Simulation summary

Formula & Space group & Method & V/N [Å^3/atom] \\
\hline
monoclinic Bi2Sb2Se3Te3 & Pm & PBE+D3(BJ) & 30 \\